Simulation summary

HSE06 at r²SCAN's lattice run on monoclinic hafnium oxide in P2_1/c, (N_O + Ba_Hf) complex, net charge +3, oxygen site of coordination number 3, defect symmetry C1 finished: interatomic distance d_N–O from the defect N, averaged over 2 adjacent O atoms = 1.243 Å
PBEsol at r²SCAN's lattice run on IGZO in P2/m, N_i, Ga/Zn row ordering, q = +2, point group C1 (remark: further local modes may be missing) finished: interatomic distance d_N–O from the defect N, averaged over 2 adjacent O atoms = 1.353 Å